First-principles data

At the PBEsol ΔSCF on r2SCAN+rVV10 geometries level, a surface Ru atom (bonded to 9 Ru, and to 2 C of the adsorbate; 0.1 Å above the adsorbate-free surface's top heavy atom; one of 2 alike) beside intact adsorbed C2H2 on bare Ru(0001) (coverage 0.99 per nm²) shows a core-level Ru 3d5/2 binding energy (from the Fermi level, calibrated to one measured line) of 279.87 eV and a core-level Ru 3d5/2 binding-energy shift (relative to the substrate's own line) of -0.13 eV.